Computed values

## low-density amorphous structure of InGaZnO4 at 5.53 grams per cubic centimetre, Ga atom (neighbours O at 1.84, 1.86 and 1.89 Å; H at 1.65 Å; nearest metal Zn at 2.86 Å; 1.65 Å from the defect) at an O vacancy holding two H (charge 0; as two H on metals; the missing O was bonded to 1 In and 2 Ga; nearest metals Ga at 1.6 Å, In at 2.2 Å, Ga at 2.5 Å, Zn at 2.9 Å and Ga at 3.6 Å)
HSE06 on r2SCAN geometries results
remark: such values missed their lab check; a learned potential made the glass
⁷¹Ga quadrupolar coupling constant C_Q: -9.5 MHz
η (EFG): 0.72